Calculated properties

When the (001) surface of TiNb2Ru6Al3 in Immm (19.4 Å film) is calculated with MACE-MPA-0 (machine-learned potential), the surface energy is 2.35 J/m2.

When the Y_{Ca} defect in orthorhombic TiCaO3 (1/8 substitution) is calculated with r²SCAN, the lattice constant a is 5.467 Å, the lattice constant b is 7.629 Å, the lattice constant c is 5.355 Å, the mean distance from the doped site to its 8 nearest neighbours is 2.429 Å and the change in volume per atom is 0.240 %.

When Au2RhY(100) in I4/mmm (4.0 Å thick film) is calculated with LDA, the surface energy is 1.69 J/m2.

When VO(001) in P4/nmm (13.4 Å thick film) is calculated with PBEsol+U (remark: doubtful), the work function is 3.06 eV.